Calculated properties

CaMgSb (I4/mmm)
functional: DFT (PBEsol)
density of states within about 0.2 eV of the Fermi level: 0.262 states/eV per atom
shear modulus (Hill average): 30.52 GPa
Young's modulus (Hill average): 74.96 GPa
elastic constant C11: 84.89 GPa
elastic constant C12: 38.87 GPa
elastic constant C13: 16.97 GPa

Cs2CdGeS2O2 (C2)
functional: DFT (PBEsol)
hole mass (harmonic mean over directions): 1.429 m_e